Computed values

LuO7Si2Y (C2)
functional: r2SCAN shifted to the HSE06 gap
refractive index at long wavelengths: 1.72
electronic permittivity: 2.96
refractive index at 589 nm: 1.74
birefringence at long wavelengths: 0.050
birefringence at 589 nm: 0.052
Abbe number: 66

cesium tin molybdenum fluoride (CsSn2MoF8) (P-1)
functional: r2SCAN+U
volume: 19.1 Å³/atom

YAmN2 (R-3m)
functional: r²SCAN
interband ε2 (0.5 eV): 18
interband ε2 (0.75 eV): 14
interband ε2 (1 eV): 9.9
interband ε2 (1.25 eV): 7.9
interband ε2 (1.5 eV): 6.2
interband ε2 (2 eV): 5.1

lanthanum ruthenium indium germanide (La3RuIn3Ge2) (P-62m)
functional: r²SCAN
field gradient Vzz (Ge): -11.1 ×10²¹ V/m²
field gradient's asymmetry (Ge): 0.00
quadrupole coupling size (Ge): 52.8 MHz
highest NQR line (Ge): 8.80 MHz